DFT results

In4Al2NSbAs4 (Pm) / PET-OMat-S (machine-learned potential) / formation energy: -0.13 eV per atom
cubic ordered AgBr$_{0.75}$I$_{0.25}$ (Pm$\bar{3}$m) / DFT-LDA / formation energy: -0.43 eV per atom
trigonal CuSrLiF$_6$ (P312) / r2SCAN+D4 / formation energy: -2.91 eV per atom
NbSe2 (P63/mmc) / SevenNet-0 (machine-learned potential) (remark: doubtful: it includes the strain energy of another functional's geometry) / formation energy: -0.83 eV per atom
trigonal Mo$_2$TaS$_2$Se$_4$ (P3m1) / hybrid DFT (HSE06) (remark: doubtful: it includes the strain energy of another functional's geometry) / formation energy: -0.64 eV per atom
TiTa3C2 (P3m1) / DFT (r2SCAN) / formation energy: -0.73 eV per atom
Al2Hf2O7 (C2/m) / DFT (r2SCAN) / formation energy: -3.31 eV per atom
Y2Sc2CSb2 (I4/mmm) / DFT-LDA / formation energy: -1.06 eV per atom